- tungsten oxide WO3 (R3c, no. 161), (01-12) face: r²SCAN ionisation energy 8.02 eV
- PrAlO3 (Imma), (121) surface: r²SCAN (remark: 4f levels left out) ionisation energy 6.60 eV
- V2Ba4O8Te (R-3m, no. 166), (0001) face: r²SCAN ionisation energy 6.06 eV
- AlGaBeSiN4 (Pc, no. 7), (010) face: r²SCAN ionisation energy 5.73 eV